tetragonal Zn3Be2SSe4 (space group I-4m2) was studied in r2SCAN meta-GGA, where its harmonic average of the effective mass of holes over crystal directions equals 0.391 m0.
the orthorhombic VMgO3 (110) surface (space group Cmcm) (film 14.0 angstroms in thickness) was studied in N12-SX, where its magnetization M equals 0.20 Bohr magnetons per atom.